DFT results

a-In–Ga–Zn–O with cation ratio In:Ga:Zn = 3:2:1, O atom (bonded to 2 In and 1 Zn; to 3 In without the defect; 3.32 Å from the defect) at an O vacancy (charge 0; the missing O was bonded to 4 In; nearest metals In at 1.7 Å, In at 2.1 Å, In at 2.1 Å, In at 2.3 Å and Ga at 3.3 Å) by LAK on r2SCAN geometries (remark: such values missed their lab check; a learned potential made the glass) → ¹⁷O NMR quadrupolar coupling parameter C_Q 4.97 MHz
reaction IrCp(CO)2* → IrCp(CO)* + CO* on Ir(111) precovered with 3.7 NH per nm², surface cell area 1.61 nm² by optB88-vdW//rev-vdW-DF2 (remark: the same calculation in rev-vdW-DF2 missed its lab check on clean surfaces' barriers; the layer has a lower arrangement that the search missed; the search may have missed a lower arrangement of the layer; it binds differently on the clean surface) → change in transition-state energy from the clean surface, with both energies relative to the gas 0.80 eV
cubic CaF₂, Au at an interstitial site, in the lowest-energy configuration along its migration path by r2SCAN meta-GGA (remark: not checked against measurements) → triply degenerate eigenvalue of the elastic dipole tensor (q = +1, E_F = E_v, > 0 for dilatation of the crystal) 11.7 eV
wurtzite GaN (P63mc), P on N's site next to a vacancy of N, net spin 0 μB at charge +3 and 1 μB at charge +2 by DD-r2SCAN (remark: one charge is never the lowest (negative U); such barriers missed their lab check, and real ones can be far lower) → Marcus-theory energy barrier to electron capture, initial charge +3 1.22 eV, classical hole capture barrier at charge +2 from the configuration coordinate diagram 0.01 eV, nonradiative hole capture barrier in the Marcus approximation, charge state +2 before capture 0.01 eV
O vacancy near the Al₂O₃/In-terminated InAs(001) interface, 1.1 Å into the amorphous Al2O3 from interface 2, the lower cation-terminated (001) face of InAs against Al2O3, at a site bonded to 2 Al + 1 In by HISS (remark: one site in one model; one charge is only metastable; not converged with the cell's size; the same calculation in HSE06 missed its lab check) → defect transition level (+1/0) above E_V of InAs 0.61 eV
pristine molybdenum (110) substrate, C atom (bonded to 2 H and 2 C; C-C 1.52 to 1.53 Å) of intact adsorbed BuPO3H2, θ = 0.65 nm⁻² by RPBE ΔSCF on r2SCAN+rVV10 geometries (remark: its lab check passed, but had no case like this) → C 1s core-level binding energy relative to E_F (calibrated against one experimental peak) 284.97 eV
amorphous In-Ga mixed oxide with a molar In-to-Ga ratio of 1:2, Ga atom (bonded to 4 O; 3.36 Å from the defect) at interstitial H (charge -1; as H on metal; nearest metals Ga at 1.5 Å, Ga at 2.5 Å, Ga at 3.0 Å, Ga at 3.1 Å and Ga at 3.3 Å) by LAK on r2SCAN geometries (remark: such values missed their lab check; a learned potential made the glass; usually not the lowest form at this charge; the sign means little, as η is near 1) → gallium-71 quadrupolar coupling C_Q -12.0 MHz
Si1 Ti1 (Pnma), I at an interstitial site, another low-energy configuration, substitutional I on the Si sublattice with the ejected Si left off-lattice, I with 7 Ti and 4 Si neighbors and 0.10 Å from the closest Si site of the perfect crystal by r2SCAN meta-GGA → shortest I-Ti interatomic distance 2.63 Å, shortest I-Si interatomic distance 2.71 Å